Computed values

PBEsol predicts that Zn3MgO4 (Cmc21, No. 36) has an electron effective mass m* of 0.21 m₀.

PW91 gives HfSiC2 (P3m1) an electron effective mass m* of 0.35 m₀.

rev-vdW-DF2 gives a two-dimensional crystal of GaIn3Se3S (Cm, No. 8) (2-layer slab) an electron effective mass m* of 0.17 m₀.

GLLB-SC predicts that SnPbBr4 (C2/m, No. 12) has an electron effective mass m* of 0.51 m₀.

revPBE predicts that a two-dimensional crystal of 2H-tungsten telluride (P63/mmc, No. 194) (4-layer slab) has an electron effective mass m* of 0.45 m₀.

PBE predicts that NaAlO2 (P41212) has an electron effective mass m* of 0.43 m₀.

PBE+rVV10L predicts that LiNaCs4Sb2Cl12 (I4/mmm, No. 139) has an electron effective mass m* of 0.23 m₀.

r²SCAN+D3(BJ) predicts that a two-dimensional crystal of 4H-lead(II) iodide (3-layer slab) has an electron effective mass m* of 0.27 m₀.

PBE gives Al2AsSb (P3m1, No. 156) (remark: doubtful: the gap is so narrow that the bands may be inverted) an electron effective mass m* of 0.09 m₀.

rev-vdW-DF2 gives a two-dimensional crystal of Sn2SeTe (C2/m, No. 12) (2-layer slab) an electron effective mass m* of 0.12 m₀.

PBEsol predicts that GaAlIn6N8 (Cm, No. 8) has an electron effective mass m* of 0.11 m₀.

PBEsol predicts that ZnMg4O5 (C2/m, No. 12) has an electron effective mass m* of 0.32 m₀.

LDA predicts that Zr2Si2SO7 (Cm, No. 8) has an electron effective mass m* of 1.65 m₀.

PBEsol gives Ca4SeO3 (Pm-3m, No. 221) an electron effective mass m* of 0.47 m₀.

LDA predicts that a two-dimensional crystal of beta-lead monoxide (Pbcm, No. 57) (2-layer slab) has an electron effective mass m* of 0.32 m₀.

GLLB-SC gives a two-dimensional crystal of CdI2-type magnesium iodide (2-layer slab) an electron effective mass m* of 0.39 m₀.